Relaxed structures from a DFT study of Mg on Al's site next to Zn on Al's site in Al2O3 (R-3c)

They can include metastable forms and reference structures, such as a clean host or a free molecule. Learned potentials proposed many of the starting structures, and made any amorphous part.

A periodic cell (Al74MgO114Zn, net moment 2 μB), relaxed in DD-r2SCAN (32.2% exact exchange):
190
Lattice="4.7188 10.8976 -4.2966 7.0782 -9.5354 -4.2966 -11.797 -1.3622 -4.2966" pbc="T T T"
O -0.725 -1.471 -11.814
O -0.917 1.359 -11.804
O 1.653 0.063 -11.733
Al -0.012 -0.012 -10.964
Al 0.004 -2.722 -10.503
Al 2.301 1.332 -10.463
Al -2.359 1.363 -10.502
O -1.652 -5.32 -9.688
O -3.811 -4.078 -9.669
O 0.911 -4.085 -9.671
O -1.64 -2.827 -9.673
O 3.08 -2.844 -9.661
O -3.999 -1.252 -9.671
O -1.453 -0.003 -9.662
O -3.996 1.25 -9.677
O 5.44 1.239 -9.685
O -1.636 2.834 -9.662
O 3.093 2.807 -9.689
O -3.801 4.084 -9.673
O 0.91 4.091 -9.65
O -1.636 5.335 -9.663
O 0.71 -1.263 -9.643
O 5.447 -1.29 -9.64
O 3.277 -0.022 -9.62
O 0.699 1.243 -9.637
Al -0.014 -5.449 -8.85
Al -4.73 -5.44 -8.823
Al -2.363 -1.361 -8.829
Al 2.35 -1.379 -8.816
Al 7.088 -1.368 -8.82
Al -4.715 2.726 -8.847
Al -0.009 2.728 -8.819
Al 4.72 2.719 -8.835
Al -2.357 6.807 -8.832
Al -4.718 -8.173 -8.35
Al -2.367 -4.083 -8.353
Al 2.351 -4.098 -8.356
Al -4.715 -0.005 -8.365
Al 9.439 0.01 -8.362
Al -2.359 4.085 -8.357
Al 2.357 4.088 -8.356
Al -0.007 -0.005 -8.34
Al 4.699 -0.009 -8.317
Al -4.705 8.177 -8.347
O -5.422 1.481 -7.55
O -3.107 -8.271 -7.47
O -5.446 -6.697 -7.514
O -0.803 -6.63 -7.538
O 1.433 -5.47 -7.532
O -3.291 -5.435 -7.515
O -5.451 -4.194 -7.519
O -0.727 -4.18 -7.528
O 3.991 -4.199 -7.517
O -3.086 -2.612 -7.522
O 1.635 -2.623 -7.513
O 6.355 -2.615 -7.515
O -5.633 -1.367 -7.533
O -0.92 -1.363 -7.513
O 3.8 -1.373 -7.499
O 8.519 -1.349 -7.522
O -3.085 -0.111 -7.523
O 1.63 -0.115 -7.503
O 6.348 -0.109 -7.519
O -0.725 1.472 -7.509
O 3.994 1.472 -7.514
O 8.715 1.47 -7.516
O -3.268 2.725 -7.523
O 1.448 2.722 -7.52
O 6.16 2.718 -7.528
O -5.429 3.988 -7.546
O -0.722 3.975 -7.514
O 3.994 3.971 -7.529
O 8.712 3.978 -7.508
O -7.801 5.568 -7.526
O -3.08 5.551 -7.512
O 1.638 5.556 -7.516
O -5.631 6.811 -7.517
O -0.911 6.803 -7.516
O -3.069 8.049 -7.496
O -0.902 -9.652 -7.404
Al -7.079 -6.811 -6.682
Al -2.393 -6.81 -6.681
Al 2.379 -6.805 -6.671
Al -4.72 -2.725 -6.685
Al -0.004 -2.724 -6.681
Al 4.716 -2.729 -6.676
Al 9.441 -2.682 -6.688
Al -7.029 1.391 -6.719
Al -2.362 1.359 -6.683
Al 2.355 1.36 -6.678
Al 7.081 1.363 -6.686
Al -4.724 5.448 -6.686
Al 0.006 5.446 -6.686
Al 4.718 5.45 -6.695
Al -2.287 9.43 -6.596
Al -9.512 2.839 -6.285
Al 2.397 -9.532 -6.207
Al -4.725 -5.447 -6.204
Al -0.014 -5.449 -6.218
Al 4.711 -5.438 -6.204
Al -7.069 -1.371 -6.206
Al -2.361 -1.364 -6.207
Al 2.357 -1.365 -6.195
Al 7.069 -1.36 -6.202
Al -4.706 2.735 -6.225
Al -0.005 2.722 -6.201
Al 4.721 2.724 -6.212
Al -2.364 6.771 -6.202
Al 2.359 6.815 -6.214
Al 7.079 6.808 -6.208
O -8.597 1.418 -5.556
O -6.374 2.67 -5.467
O 0.905 -6.823 -5.39
O 5.594 -6.78 -5.359
O -1.642 -5.565 -5.363
O 3.071 -5.556 -5.374
O 7.79 -5.534 -5.377
O -8.714 -4.004 -5.36
O -3.992 -3.98 -5.37
O 0.719 -3.98 -5.375
O 5.435 -3.968 -5.37
O -6.153 -2.738 -5.373
O -1.447 -2.725 -5.37
O 3.267 -2.728 -5.366
O -8.658 -1.549 -5.364
O -3.995 -1.478 -5.374
O 0.721 -1.472 -5.365
O 5.437 -1.471 -5.374
O -6.335 0.098 -5.426
O -1.638 0.107 -5.381
O 3.081 0.113 -5.366
O -3.807 1.363 -5.379
O 0.915 1.367 -5.362
O 5.629 1.362 -5.373
O -1.641 2.614 -5.373
O 3.081 2.613 -5.378
O -3.996 4.196 -5.372
O 0.729 4.192 -5.368
O 5.445 4.2 -5.389
O -1.443 5.434 -5.366
O 3.276 5.458 -5.393
O 0.721 6.699 -5.373
O 5.44 6.706 -5.378
O 3.085 8.283 -5.372
O 0.911 9.527 -5.369
O 3.095 -8.062 -5.344
Mg -9.531 -0.025 -4.582
Al 2.38 4.095 -4.571
Al 4.727 -8.167 -4.527
Al -2.356 -4.088 -4.536
Al 2.353 -4.087 -4.532
Al -4.722 -0.005 -4.542
Al -0.006 0.003 -4.532
Al 4.718 -0.002 -4.533
Al -2.362 4.075 -4.528
Al 4.725 8.183 -4.536
Al 2.364 -6.816 -4.057
Al -4.713 -2.734 -4.065
Al 0.004 -2.723 -4.059
Al 4.711 -2.724 -4.058
Al -2.369 1.354 -4.064
Al 2.358 1.362 -4.057
Al -0.012 5.45 -4.067
Al 4.727 5.465 -4.075
Zn -6.988 1.394 -3.972
O 3.8 4.111 -3.272
O 1.634 -5.342 -3.23
O -0.911 -4.085 -3.23
O 3.803 -4.09 -3.224
O -3.079 -2.843 -3.223
O 1.638 -2.833 -3.219
O -5.436 -1.271 -3.217
O -0.715 -1.256 -3.22
O 3.998 -1.251 -3.235
O -3.24 -0.03 -3.231
O 1.449 0.008 -3.211
O -5.295 1.226 -3.181
O -0.739 1.25 -3.249
O 3.988 1.273 -3.215
O -3.073 2.839 -3.223
O 1.642 2.843 -3.201
O -0.912 4.09 -3.223
O 1.63 5.377 -3.248
Al -2.35 -1.374 -2.389
Al 2.371 -1.36 -2.371
Al -0.036 2.712 -2.375
Al -0.018 0.002 -1.915
O 0.917 -1.348 -1.064
O -1.65 -0.116 -1.073
O 0.582 1.497 -1.11

A periodic cell (Al74MgO114Zn, charge -1, net moment 1 μB), relaxed in DD-r2SCAN (32.2% exact exchange):
190
Lattice="4.7188 10.8976 -4.2966 7.0782 -9.5354 -4.2966 -11.797 -1.3622 -4.2966" pbc="T T T"
O -0.722 -1.473 -11.812
O 1.636 0.11 -11.824
O -0.911 1.363 -11.825
Al 0.002 0.004 -10.981
Al 0.004 -2.722 -10.502
Al -2.352 1.366 -10.499
Al 2.356 1.366 -10.507
O -1.634 -5.337 -9.663
O -3.805 -4.076 -9.657
O 0.908 -4.085 -9.664
O -1.633 -2.833 -9.666
O 3.078 -2.833 -9.674
O 0.727 -1.254 -9.67
O -3.991 -1.25 -9.67
O 5.438 -1.247 -9.672
O -1.447 -0.012 -9.683
O 3.272 0.003 -9.674
O 0.719 1.248 -9.684
O -3.988 1.253 -9.666
O 5.446 1.252 -9.675
O -1.632 2.836 -9.674
O 3.103 2.837 -9.696
O -3.806 4.084 -9.669
O 0.922 4.083 -9.685
O -1.651 5.352 -9.693
Al -0.001 -5.451 -8.832
Al -4.722 -5.442 -8.828
Al -2.357 -1.36 -8.829
Al 2.362 -1.361 -8.833
Al 7.076 -1.35 -8.83
Al -4.713 2.722 -8.826
Al 0.012 2.725 -8.794
Al 4.724 2.724 -8.839
Al -2.36 6.812 -8.834
Al -4.716 -8.167 -8.36
Al -2.357 -4.09 -8.355
Al 2.353 -4.085 -8.357
Al -0.001 -0.001 -8.364
Al 4.723 -0.004 -8.363
Al -2.354 4.093 -8.364
Al 2.365 4.076 -8.361
Al -4.724 8.171 -8.356
Al -4.715 -0.006 -8.348
Al 9.439 0.003 -8.349
O -0.741 1.434 -7.551
O 1.494 2.701 -7.584
O -0.73 4.042 -7.591
O -0.915 -9.539 -7.528
O -3.079 -8.285 -7.53
O -5.444 -6.701 -7.521
O -0.722 -6.703 -7.527
O -3.272 -5.447 -7.52
O 1.442 -5.448 -7.518
O -5.442 -4.201 -7.523
O -0.722 -4.2 -7.519
O 3.984 -4.192 -7.518
O -3.073 -2.62 -7.517
O 1.633 -2.616 -7.519
O 6.357 -2.608 -7.519
O -5.591 -1.391 -7.524
O -0.911 -1.371 -7.523
O 3.809 -1.375 -7.544
O 8.525 -1.347 -7.51
O -3.077 -0.113 -7.515
O 1.637 -0.11 -7.523
O 6.357 -0.106 -7.521
O -5.424 1.478 -7.517
O 4.024 1.475 -7.543
O 8.716 1.477 -7.519
O -3.271 2.73 -7.52
O 6.174 2.728 -7.521
O -5.445 3.976 -7.518
O 4.014 3.985 -7.54
O 8.718 3.979 -7.52
O -7.796 5.56 -7.514
O -3.091 5.565 -7.527
O 1.644 5.563 -7.527
O -5.632 6.809 -7.513
O -0.92 6.819 -7.522
O -3.087 8.067 -7.525
Al -7.075 -6.81 -6.683
Al -2.361 -6.813 -6.686
Al 2.352 -6.808 -6.674
Al -4.708 -2.737 -6.684
Al -0.002 -2.729 -6.682
Al 4.719 -2.722 -6.688
Al 9.441 -2.708 -6.676
Al -7.056 1.373 -6.674
Al -2.342 1.371 -6.674
Al 2.406 1.374 -6.694
Al 7.081 1.367 -6.678
Al -4.72 5.446 -6.683
Al 4.718 5.445 -6.679
Al 0.002 5.45 -6.686
Al -2.36 9.536 -6.687
Al 2.359 -9.528 -6.207
Al -4.721 -5.459 -6.206
Al -0.003 -5.453 -6.21
Al 4.71 -5.445 -6.21
Al -7.054 -1.358 -6.209
Al -2.361 -1.367 -6.209
Al 2.36 -1.36 -6.21
Al 7.078 -1.359 -6.205
Al -9.456 2.74 -6.22
Al -4.706 2.72 -6.205
Al 4.718 2.73 -6.214
Mg -0.036 2.805 -6.187
Al -2.36 6.81 -6.211
Al 2.353 6.807 -6.202
Al 7.077 6.802 -6.207
O 0.836 1.202 -5.481
O 3.082 -8.062 -5.363
O 0.918 -6.81 -5.374
O 5.629 -6.811 -5.374
O -1.634 -5.559 -5.377
O 3.08 -5.556 -5.363
O 7.791 -5.549 -5.356
O -8.718 -3.979 -5.373
O -3.999 -3.984 -5.373
O 0.723 -3.991 -5.368
O 5.438 -3.974 -5.372
O -6.164 -2.726 -5.371
O -1.45 -2.739 -5.374
O 3.27 -2.728 -5.374
O -8.718 -1.472 -5.387
O -3.992 -1.483 -5.364
O 0.714 -1.503 -5.367
O 5.444 -1.474 -5.374
O -1.64 0.09 -5.36
O 3.126 0.084 -5.443
O -3.833 1.339 -5.37
O -8.528 1.362 -5.388
O 5.642 1.368 -5.377
O -6.352 2.615 -5.372
O 3.056 2.651 -5.448
O -4.011 4.204 -5.368
O 5.446 4.194 -5.37
O -1.457 5.456 -5.374
O 3.285 5.458 -5.368
O 5.445 6.699 -5.367
O 0.716 6.751 -5.38
O 3.076 8.28 -5.361
O 0.913 9.547 -5.367
O -6.344 0.109 -5.341
O -1.75 2.599 -5.334
O 0.756 4.322 -5.344
Al 4.718 -8.171 -4.53
Al -2.365 -4.097 -4.532
Al 2.361 -4.088 -4.532
Al -0.048 -0.093 -4.466
Al -9.435 0.001 -4.543
Al -4.716 -0.009 -4.527
Al 4.713 0.009 -4.545
Al -2.37 4.091 -4.534
Al 2.352 4.082 -4.549
Al 4.714 8.163 -4.526
Al 2.362 -6.81 -4.055
Al -0.004 -2.757 -4.057
Al -4.721 -2.728 -4.059
Al 4.717 -2.72 -4.064
Al -7.074 1.357 -4.059
Al -2.377 1.379 -4.063
Al 4.715 5.443 -4.059
Al 0.018 5.461 -4.063
Zn 2.408 1.344 -3.882
O 1.638 -5.345 -3.218
O -0.915 -4.096 -3.219
O 3.804 -4.087 -3.227
O 1.632 -2.856 -3.218
O -3.088 -2.838 -3.224
O -5.439 -1.255 -3.219
O -0.764 -1.299 -3.212
O 3.991 -1.253 -3.229
O 1.356 -0.111 -3.197
O -3.277 0.003 -3.216
O -0.726 1.242 -3.229
O 4.156 1.238 -3.185
O -5.445 1.254 -3.21
O -3.102 2.839 -3.196
O 1.562 2.939 -3.226
O -0.933 4.1 -3.222
O 3.804 4.077 -3.23
O 1.646 5.386 -3.201
Al -2.381 -1.372 -2.378
Al 2.359 -1.383 -2.383
Al -0.023 2.735 -2.391
Al -0.002 -0.014 -1.886
O 0.906 -1.378 -1.05
O -1.638 -0.111 -1.07
O 0.725 1.474 -1.085

A periodic cell (Al74MgO114Zn, charge -1, net moment 1 μB), relaxed in r2SCAN:
190
Lattice="4.7594 10.9914 -4.332 7.1392 -9.6175 -4.332 -11.8986 -1.3739 -4.332" pbc="T T T"
O -0.73 -1.486 -11.91
O 1.649 0.111 -11.919
O -0.921 1.375 -11.921
Al -0.001 0.004 -11.072
Al 0.003 -2.747 -10.587
Al -2.373 1.378 -10.583
Al 2.373 1.378 -10.59
O 3.106 -2.859 -9.752
O 0.73 -1.267 -9.752
O 5.485 -1.258 -9.751
O -1.462 -0.013 -9.765
O 3.3 0.001 -9.756
O 0.724 1.258 -9.763
O 5.491 1.262 -9.755
O -1.648 2.86 -9.752
O 3.127 2.862 -9.777
O 0.928 4.119 -9.761
O -1.664 5.397 -9.768
O -1.649 -5.381 -9.74
O -3.838 -4.112 -9.736
O 0.916 -4.122 -9.744
O -1.649 -2.858 -9.745
O -4.029 -1.262 -9.746
O -4.025 1.264 -9.745
O -3.838 4.12 -9.748
Al -4.764 -5.489 -8.901
Al -0.002 -5.497 -8.904
Al -2.379 -1.371 -8.903
Al 2.38 -1.372 -8.912
Al 7.136 -1.363 -8.907
Al -4.755 2.749 -8.902
Al 0.009 2.748 -8.857
Al 4.759 2.746 -8.915
Al -2.381 6.866 -8.904
Al -4.759 -8.237 -8.425
Al -2.38 -4.123 -8.419
Al 2.376 -4.123 -8.424
Al -4.755 0.002 -8.418
Al 0.001 -0.002 -8.427
Al 4.759 0 -8.427
Al 9.52 0.004 -8.42
Al -2.371 4.124 -8.425
Al 2.382 4.112 -8.427
Al -4.767 8.241 -8.419
O -0.924 -9.621 -7.591
O -3.108 -8.356 -7.591
O -5.492 -6.757 -7.581
O -0.731 -6.759 -7.588
O -3.302 -5.492 -7.58
O 1.453 -5.497 -7.581
O -5.491 -4.233 -7.583
O -0.73 -4.235 -7.58
O 4.021 -4.232 -7.58
O -3.108 -2.639 -7.579
O 1.647 -2.644 -7.583
O 6.413 -2.632 -7.581
O -5.668 -1.383 -7.583
O -0.921 -1.384 -7.585
O 3.845 -1.391 -7.604
O 8.598 -1.359 -7.572
O -3.108 -0.113 -7.577
O 1.657 -0.124 -7.596
O 6.41 -0.108 -7.582
O -0.754 1.445 -7.624
O -5.486 1.488 -7.582
O 4.047 1.488 -7.601
O 8.79 1.488 -7.582
O 1.504 2.727 -7.647
O 6.226 2.748 -7.583
O -3.305 2.75 -7.582
O -5.491 4.01 -7.58
O 4.049 4.022 -7.606
O 8.791 4.012 -7.581
O -0.738 4.06 -7.64
O -7.864 5.61 -7.577
O -3.116 5.61 -7.586
O 1.658 5.612 -7.588
O -5.68 6.866 -7.574
O -0.927 6.873 -7.582
O -3.113 8.134 -7.585
Al -7.137 -6.87 -6.737
Al -2.383 -6.871 -6.74
Al 2.372 -6.87 -6.734
Al -4.755 -2.755 -6.737
Al -0.003 -2.753 -6.738
Al 4.763 -2.751 -6.744
Al 9.523 -2.731 -6.732
Al -7.133 1.394 -6.732
Al -2.359 1.385 -6.731
Al 2.389 1.386 -6.739
Al 7.143 1.376 -6.737
Al -4.76 5.492 -6.739
Al 0.002 5.479 -6.741
Al 4.757 5.496 -6.739
Al -2.383 9.618 -6.743
Al 2.379 -9.613 -6.258
Al -4.762 -5.505 -6.252
Al -0.003 -5.5 -6.258
Al 4.751 -5.496 -6.259
Al -7.135 -1.38 -6.25
Al -2.379 -1.373 -6.256
Al 2.376 -1.384 -6.272
Al 7.141 -1.374 -6.257
Al -4.75 2.742 -6.253
Al -9.536 2.767 -6.262
Al 4.768 2.753 -6.271
Al -2.377 6.867 -6.258
Al 2.371 6.869 -6.252
Al 7.138 6.86 -6.256
Mg -0.002 2.776 -6.199
O 3.183 0.068 -5.502
O 3.113 2.696 -5.496
O 3.107 -8.133 -5.409
O 0.925 -6.871 -5.42
O 5.677 -6.868 -5.415
O -1.65 -5.606 -5.421
O 3.105 -5.606 -5.408
O 7.858 -5.596 -5.397
O -8.792 -4.015 -5.416
O -4.035 -4.015 -5.416
O 0.727 -4.024 -5.413
O 5.485 -4.011 -5.415
O -6.22 -2.75 -5.415
O -1.463 -2.758 -5.419
O 3.3 -2.754 -5.419
O -8.794 -1.487 -5.423
O -4.032 -1.493 -5.413
O 0.727 -1.515 -5.415
O 5.496 -1.492 -5.416
O -6.413 0.108 -5.403
O -1.648 0.098 -5.409
O 0.959 1.245 -5.428
O -3.87 1.35 -5.417
O -8.601 1.376 -5.428
O 5.69 1.378 -5.419
O -6.41 2.637 -5.415
O -1.761 2.617 -5.377
O -4.045 4.238 -5.412
O 5.497 4.234 -5.419
O 0.767 4.355 -5.383
O -1.468 5.5 -5.415
O 3.316 5.511 -5.413
O 0.723 6.807 -5.423
O 5.493 6.759 -5.411
O 3.103 8.354 -5.409
O 0.92 9.628 -5.413
Al 4.759 -8.242 -4.571
Al -2.383 -4.129 -4.572
Al 2.378 -4.124 -4.572
Al -9.521 0.001 -4.581
Al -4.763 -0.008 -4.572
Al 4.765 -0.001 -4.586
Al -2.386 4.12 -4.575
Al 2.379 4.126 -4.585
Al 4.753 8.236 -4.566
Al -0.004 -0.043 -4.544
Al 2.382 -6.87 -4.089
Al -4.761 -2.754 -4.088
Al -0.004 -2.763 -4.089
Al 4.756 -2.749 -4.094
Al -7.141 1.371 -4.09
Al -2.391 1.386 -4.094
Al 0.02 5.506 -4.096
Al 4.759 5.495 -4.093
Zn 2.378 1.355 -4.021
O 3.836 -4.124 -3.252
O -3.113 -2.859 -3.252
O -5.49 -1.266 -3.25
O 4.026 -1.264 -3.252
O 3.84 4.124 -3.254
O 1.651 -5.391 -3.246
O -0.922 -4.124 -3.248
O 1.648 -2.881 -3.245
O -0.761 -1.292 -3.247
O 1.387 -0.117 -3.206
O -3.308 0.002 -3.246
O -5.496 1.262 -3.242
O -0.729 1.257 -3.249
O 4.122 1.255 -3.233
O -3.127 2.86 -3.223
O 1.599 2.968 -3.235
O -0.936 4.132 -3.247
O 1.66 5.431 -3.226
Al -2.393 -1.378 -2.406
Al 2.379 -1.401 -2.398
Al -0.017 2.755 -2.412
Al -0.002 -0.014 -1.913
O 0.914 -1.39 -1.056
O -1.653 -0.112 -1.08
O 0.73 1.487 -1.092
